Sn4S5Se3 (space group Pm), sheet, 1 layer; PBE+D3(BJ)+SOC (remark: doubtful: it includes the strain energy of another functional's geometry); ΔHf -0.39 eV per atom
BiSbSe2Te (space group P2/m); PET-MAD-S 1.6+D3(BJ) (machine-learned potential); ΔHf -0.29 eV per atom
LuScPt2Bi2 (space group R3m); DFT-PBE; ΔHf -0.94 eV per atom
ZnSnSe2 (space group R3m), atomically thin sheet, 1 ML; rev-vdW-DF2 (remark: doubtful: it includes the strain energy of another functional's geometry); ΔHf -0.34 eV per atom
Zn5CdO6 (space group P3m1); DFT (LDA); ΔHf -1.57 eV per atom
BaSr2Sn3O9 (space group P-3m1); MACE-MPA-0 (machine-learned potential); ΔHf -2.34 eV per atom
VZrTi2O8 (space group C222); DFT (r2SCAN) (remark: doubtful: it includes the strain energy of another functional's geometry); ΔHf -3.19 eV per atom
VNb2CN2 (space group I4/mmm); DFT (r2SCAN); ΔHf -1.00 eV per atom